Simulation summary

At the r2SCAN meta-GGA level, Mg4NiAu2 [R-3m] shows a lattice constant a of 4.476 Å and a c of 21.77 Å.
According to r2SCAN meta-GGA, BeCd4Se5 [I-4] has a lattice constant a of 9.342 Å and a c of 5.953 Å.
At the DFT (PBEsol) level, ordered InGaS1.5Se1.5 [R3] shows a lattice constant a of 6.526 Å and a c of 17.52 Å.
At the r2SCAN meta-GGA level, a sheet of Nb2RhS6 shows a lattice constant a of 3.225 Å, a unit-cell edge length b of 18.18 Å and a height difference Δz between the highest and lowest atoms of 3.651 Å.
At the r2SCAN meta-GGA level, Ti5VC3 [Cmmm] shows a lattice constant a of 7.111 Å, a unit-cell edge length b of 20.85 Å and a c of 3.095 Å.
According to r2SCAN meta-GGA, Sr substituting for Lu in KLi2LuSb2 [P-3m1] (1 in 4) has a lattice constant a of 4.710 Å, a c of 8.558 Å, a mean distance between the dopant and its 12 nearest neighbours of 3.258 Å and a relative change in mean atomic volume of 2.512 %.
According to r2SCAN meta-GGA, CaTaN2 [R-3m] has a lattice constant a of 3.163 Å, a c of 16.64 Å, a density ρ of 8.605 g cm⁻³, a nearest-neighbor distance averaged over all atoms of 2.236 Å and a minimum interatomic distance of 2.174 Å.
According to r2SCAN meta-GGA, a cesium atom occupying a barium lattice site (next to 6 Ba, 3 Pt and 4 Si) in Ba2PtSi [Amm2] (1-in-16 replacement) has a lattice constant a of 4.515 Å, a unit-cell edge length b of 5.164 Å, a c of 10.86 Å, a mean distance between the dopant and its 13 nearest neighbours of 3.813 Å and a relative change in mean atomic volume of 0.814 %.
At the r2SCAN meta-GGA level, Cd substituting for Zn in Cu3Zn [I4/mmm] (1 in 9) shows a lattice constant a of 3.653 Å, a c of 7.250 Å, a mean distance between the dopant and its 12 nearest neighbours of 2.640 Å and a relative change in mean atomic volume of 1.550 %.
According to DFT (PBEsol), Ge substituting for P (site 2 of 2) in In5P3As2 [C2/m] (1 in 9) has a lattice constant a of 6.748 Å, a unit-cell edge length b of 3.912 Å, a c of 16.39 Å, a mean distance between the dopant and its 6 nearest neighbours of 2.846 Å and a relative change in mean atomic volume of 0.876 %.
According to r2SCAN meta-GGA, Cl substituting for C (site 1 of 2) in Ta4AlC3 [P63/mmc] (4.17% Cl) has a lattice constant a of 3.144 Å, a c of 24.25 Å, a mean distance between the dopant and its 6 nearest neighbours of 2.508 Å and a relative change in mean atomic volume of 1.630 %.
At the r2SCAN meta-GGA level, Zr6N5 [C2/m] shows a lattice constant a of 5.638 Å, a unit-cell edge length b of 9.730 Å, a c of 5.624 Å, a density ρ of 7.056 g cm⁻³, a nearest-neighbor distance averaged over all atoms of 2.240 Å and an interaxial angle β in the conventional cell of 109.6 deg.
According to r2SCAN meta-GGA, Mn2FeSn3 [Cmmm] has a lattice constant a of 5.507 Å, a unit-cell edge length b of 9.305 Å and a c of 4.558 Å.
At the r2SCAN meta-GGA level, a nickel atom occupying a copper lattice site in YCu2O4 [C2/c] (1-in-8 replacement) shows a lattice constant a of 7.897 Å, a unit-cell edge length b of 9.539 Å, a c of 5.591 Å, a mean distance between the dopant and its 4 nearest neighbours of 1.851 Å and a relative change in mean atomic volume of -0.413 %.
According to r²SCAN+D3(BJ), a sulfur atom occupying a tellurium lattice site in ordered GaTe0.25Se0.75 [Pmn21] (1-in-4 replacement) has a lattice constant a of 3.805 Å, a unit-cell edge length b of 16.45 Å, a c of 6.585 Å, a mean distance between the dopant and its 3 nearest neighbours of 2.364 Å and a relative change in mean atomic volume of -2.127 %.
At the r²SCAN+D3(BJ) level, a tellurium atom occupying a chlorine lattice site in yttrium oxychloride [R-3m] (1-in-8 replacement) shows a lattice constant a of 3.784 Å, a c of 29.53 Å, a mean distance between the dopant and its 3 nearest neighbours of 3.188 Å and a relative change in mean atomic volume of 5.807 %.
At the r²SCAN+D3(BJ) level, an iodine atom occupying a tellurium lattice site (next to 3 W) in ordered W0.5Mo0.5SeTe [Pmm2] (1-in-8 replacement) shows a lattice constant a of 3.414 Å, a unit-cell edge length b of 13.64 Å, a c of 5.930 Å, a mean distance between the dopant and its 3 nearest neighbours of 2.757 Å and a relative change in mean atomic volume of -0.169 %.
At the r2SCAN meta-GGA level, Zr substituting for Ti in delta′-Ti2N [I41/amd] (1 in 20) shows a lattice constant a of 4.151 Å, a c of 8.896 Å, a mean distance between the dopant and its 3 nearest neighbours of 2.192 Å and a relative change in mean atomic volume of 1.579 %.
At the HSE06 hybrid DFT level, ScBiO3 [P21/c] shows a lattice constant a of 6.657 Å, a unit-cell edge length b of 5.577 Å, a c of 7.685 Å, a density ρ of 7.122 g cm⁻³, a nearest-neighbor distance averaged over all atoms of 2.089 Å and an interaxial angle β in the conventional cell of 99.23 deg.
According to r2SCAN meta-GGA, a chlorine atom occupying an oxygen lattice site in BaSr3Sb2O [I4mm] (1-in-5 replacement) has a lattice constant a of 5.093 Å, a c of 17.80 Å, a mean distance between the dopant and its 5 nearest neighbours of 2.862 Å and a relative change in mean atomic volume of 2.762 %.
At the DFT (PBEsol) level, a (110) surface slab of Sr4RhAg2 (around 13 Å in thickness, indices relative to the ordered structure's axes) shows a lattice constant a of 6.462 Å, a unit-cell edge length b of 8.172 Å, a nearest-neighbor distance averaged over all atoms of 2.881 Å and a height difference Δz between the highest and lowest atoms of 12.00 Å.
At the r2SCAN meta-GGA level, a carbon atom occupying an oxygen lattice site in Ti6NO [R-3] (1-in-4 replacement) shows a lattice constant a of 5.134 Å, a c of 14.48 Å, a mean distance between the dopant and its 6 nearest neighbours of 2.101 Å and a relative change in mean atomic volume of 0.704 %.
At the r2SCAN meta-GGA level, C substituting for N (site 8 of 8) in Ta2W5MoN8 [P1] (1 in 16) shows a lattice constant a of 2.885 Å, a unit-cell edge length b of 6.421 Å, a c of 9.564 Å, a mean distance between the dopant and its 6 nearest neighbours of 2.190 Å and a relative change in mean atomic volume of 0.227 %.
According to r2SCAN meta-GGA, Ag2Sn3Se8 [C2/m] has a lattice constant a of 13.06 Å, a unit-cell edge length b of 7.626 Å and a c of 6.924 Å.